Calculated properties

[DFT (r2SCAN)] orthorhombic Zn₂Pd₈Si (Immm, no. 71): states at the Fermi level = 0.31 per eV per atom
[DFT (r2SCAN)] cubic Ta₄Ba₃O₁₂ (Im3̄m, no. 229): states at the Fermi level = 0.18 per eV per atom
[DFT (r2SCAN)] BaPt3GaSi (Cmcm): states at the Fermi level = 0.30 per eV per atom
[DFT (r2SCAN)] ScAg8Zn2 (C2/m): states at the Fermi level = 0.29 per eV per atom